| crystal | symmetry | case | theory | remark | result | measured |
|---|---|---|---|---|---|---|
| Cu2Ga2SeS3 | C2 | Ga vacancy, in the growth that favours it most | r2SCAN with HSE06 band edges | further charges may be stable | defect formation energy at the valence band maximum (q = +1) 3.15 eV; defect formation energy at the valence band maximum (q = 0) 3.09 eV; defect formation energy at the valence band maximum (q = -1) 3.34 eV; defect formation energy at the valence band maximum (q = -2) 3.79 eV; defect formation energy at the valence band maximum (q = -3) 4.65 eV | - |
| monoclinic GaAl$_2$P$_3$ | Cc, No. 9 | Mg-on-Al substitution (MgAl), site 4a at 0.5 0.08 0.5, in the growth that favours it most | r2SCAN with HSE06 band edges | - | defect formation energy at the valence band maximum (q = 0) 1.77 eV; defect formation energy at the valence band maximum (q = -1) 1.85 eV | - |
| monoclinic Sr$_2$MnMoO$_6$ (010) | - | top layer O, then O | r2SCAN+U | - | surface energy σ 0.97 J m⁻² | - |
| double perovskite Ca$_2$ScSbO$_6$ (10-1) | - | top layer O, then O and O | r²SCAN | - | occupied surface-state energy relative to the VBM 0.48 eV; E$_{CBM}$ − E$_{SS}$ (lowest unoccupied surface state) 1.08 eV; tensile surface stress τ averaged over in-plane directions 2.2 N/m | - |
| MgCu<sub>2</sub>SiTe<sub>3</sub>S (11-1) surface | #8 | outermost layer Te, subsurface Si, from the bulk band edges | HSE | - | electron affinity χ 3.93 eV | - |
| monoclinic SrGa$_2$As$_2$ | P2/m, No. 10 | C-on-As substitution (CAs), site 2n at 0.24 0.5 0.02, in the growth that favours it most | r2SCAN with HSE06 band edges | - | formation energy for E$_F$ in the middle of the band gap 1.77 eV | - |
| Sr3MgSi2O8 | P-3m1 | neutral O vacancy, site 2d at 1/3 2/3 0.01, O-rich | r²SCAN | Another defect let the crystal relax to a form that is 5 meV per atom lower, so the crystal is unstable at 0 K, and these numbers are for the undistorted form | formation energy 5.79 eV | - |
| zincblende boron nitride | F-43m, No. 216 | W$_{\mathrm{i}}$ diffusion, q=+2 | r²SCAN | - | energy barrier for three-dimensional migration 2.13 eV | - |
| tetragonal RuIrO$_4$ | I4$_1$md, No. 109 | - | r²SCAN | - | shortest Ir–O distance 1.95 Å; shortest Ru–O distance 1.95 Å | - |
| trigonal GeSiTe$_3$ (0001) | P-31m, No. 162 | top layer 3 Te, then Si | r2SCAN+rVV10 | - | E$_{vac}$ − E$_F$ 5.10 eV | - |
| monoclinic CdSbP | C2, No. 5 | missing Sb atom (VSb) | HSE | - | (0/+) CTL above the VBM 0.71 eV; (0/+) CTL below the CBM 0.00 eV | - |
| L12 trinickel aluminide | - | - | r²SCAN | - | magnetic moment per atom 0.23 μ_B/atom | saturation moment per atom 0.0575 μB (L12) |